Calculated properties

r2SCAN+rVV10 gives Sr₃Se₂Br₂ (space group R3̄m) an average volume per atom of 32.9 Å^3/atom.

HSEsol gives NaCu₁₅Zn₈Sn₈OTe₇Se₂₄ (space group P1) an average volume per atom of 23.9 Å^3/atom.